Calculations on C substituting for N in Ge3N4 in I-43d (1 in 16) with PBE+D3(BJ) yield a total spin moment per cell of 1 μ_B and a maximum site-projected spin moment of 0.734 μ_B.
With DFT-PBEsol, we obtain for La substituting for Ca (8-fold site) in Ca2SrMgSi2 in P21/c (1 in 8) (remark: doubtful) a total spin moment per cell of 0.000 μ_B and a maximum site-projected spin moment of 0.000 μ_B.
Calculations on K_Ba in BST50 in Cm (1 in every 4 substituted) with HSE03 (remark: doubtful) yield a total spin moment per cell of 1 μ_B.
Calculations on neutral V_Ga (site 1 of 3) in ordered Ga1.5Al0.5O3 in R3 (40-site supercell) with DFT (LDA) yield a total spin moment per cell of 3 μ_B and a maximum site-projected spin moment of 0.500 μ_B.
Calculations on F_O in RbAuO in I4/mmm (F doping level: 8.33%) with revPBE+D3 yield a total spin moment per cell of 1 μ_B and a maximum site-projected spin moment of 0.223 μ_B.
Calculations on V substituting for Te in Ni3TeO6 in R3 (1 in 4) with DFT-r2SCAN (remark: not the ground state) yield a total spin moment per cell of 23 μ_B and a maximum site-projected spin moment of 1.646 μ_B.
With DFT-PBEsol, we obtain for Fe_Pd (next to 3 Au, 2 In, 3 Pd and 3 Sn) in Pd2AuInSn in P3m1 (1 in every 12 substituted) (remark: doubtful) a total spin moment per cell of 1.872 μ_B.
Calculations on C_N in gallium(III) nitride in Cmc21 (+1.5% (11-20) epitaxial strain, dopant fraction 1/16) with DFT-PBE (remark: doubtful) yield a total spin moment per cell of 0.097 μ_B and a maximum site-projected spin moment of 0.020 μ_B.
Calculations on neutral Bi_Mn (next to 4 Cl and 2 S) in MnBiS2Cl in C2/m (30-site supercell) with DFT-PBEsol yield a total spin moment per cell of 24 μ_B and a maximum site-projected spin moment of 4.198 μ_B.
Calculations on neutral V_Si in willemite-II silicon nitride (28-site supercell) with DFT (LDA) yield a total spin moment per cell of 4 μ_B and a maximum site-projected spin moment of 0.666 μ_B.
Calculations on neutral V_K (next to 6 Cl) in K3Cl2Br in P-6m2 (24-site supercell) with PW91 (remark: doubtful: the moment doesn't fit the electron count, so bands are partly filled on this k-mesh) yield a total spin moment per cell of 0.826 μ_B and a maximum site-projected spin moment of 0.090 μ_B.
With DFT-r2SCAN, we obtain for neutral V_As in B5N2P2As in Cm (40-site supercell) a total spin moment per cell of 1 μ_B and a maximum site-projected spin moment of 0.295 μ_B.